With HSE06 hybrid DFT, we obtain for interstitial N in amorphous La2Hf2O7 (remark: this method failed its lab check; a learned potential made the glass) a SD of the (+1/0) level above E_V over sites of 0.30 eV, a SD of the (0/-1) level above E_V over sites of 0.16 eV, a SD of the (-1/-2) level above E_V over sites of 0.50 eV, a SD of the (-2/-3) level above E_V over sites of 0.15 eV, a SD of the (+1/-1) level above E_V over sites of 0.21 eV and a SD of the (-1/-3) level above E_V over sites of 0.32 eV.